Computed values

Q: What does r2SCAN+rVV10 give for cubic La3Th5 [Im-3m, cubic]?
A: The heat of formation is 0.04 eV/atom.

Q: What does r²SCAN give for tetragonal SnWO4 [I41/a, tetragonal]?
A: The mass density is 7.05 g cm⁻³, the decomposition energy ΔE_d (compound minus competing phases) is 79 meV atom⁻¹ and the cohesive energy is 5.71 eV/atom.